First-principles data

Formula	Case	Method	Remark	Lowest segregation energy relative to an interstitial site in bulk TiN (negative = favored) [eV]
interstitial Cu at the Σ5 (310)[001] symmetric tilt grain boundary in rock-salt TiN	one solute per 0.57 nm² of boundary area	RPBE	not checked against measurements	-5.35